Simulation summary

LaMg3, (0001)-oriented film, t ≈ 8 Å, outermost La atoms replaced with Cd
functional: vdW-DF-cx
E_vac − EF: 2.9 eV